DFT results

Crystal & Space group & Case & Theory & V/N [Å^3/atom] \\
\hline
V9Ti2Re & Cmmm & - & PET-OMat-S (machine-learned potential) & 14.1 \\
Ba2AuO2Cl & R-3m & +1% biaxial strain in the (11-20) plane & MACE-MPA-0 (machine-learned potential) & 27.5 \\